Within rev-vdW-DF2, CO on the Co/Si-terminated (110) surface of CoSi<sub>2</sub> is found to have a minimum adsorbate–surface C–Co distance of 1.77 angstrom and a d(C–O) in the adsorbate of 1.15 angstrom.
Within rev-vdW-DF2, CH3CN adsorbed on Co(0001) is found to have a minimum adsorbate–surface C–Co distance of 2.06 angstrom, a minimum adsorbate–surface N–Co distance of 1.88 angstrom, a d(C–H) in the adsorbate of 1.10 angstrom, a C-C bond length of the adsorbed species of 1.51 angstrom and a d(C–N) in the adsorbate of 1.32 angstrom.
Within rev-vdW-DF2, CH<sub>3</sub>CHCH on the Al/Co-terminated (110) surface of CoAl is found to have a minimum adsorbate–surface C–Co distance of 1.95 angstrom, a minimum adsorbate–surface C–Al distance of 2.19 angstrom, a r<sub>max</sub>(C–H), adsorbate-internal bonds of 1.12 angstrom and a maximum C-C bond length within the adsorbate of 1.51 angstrom.
Within rev-vdW-DF2, SiIOC(CH<sub>3</sub>)(CHC(CH<sub>3</sub>)(O)) adsorbed on Co/Si-terminated CoSi(100) (remark: close to its periodic image, so may depend on the cell's size) is found to have a minimum adsorbate–surface C–Co distance of 2.05 angstrom, a minimum adsorbate–surface O–Si distance of 1.72 angstrom, a minimum adsorbate–surface Si–Co distance of 2.21 angstrom, a shortest Si-Si bond length at the adsorbate/surface interface of 2.61 angstrom, a minimum adsorbate–surface I–Co distance of 2.60 angstrom and a minimum adsorbate–surface I–Si distance of 3.02 angstrom.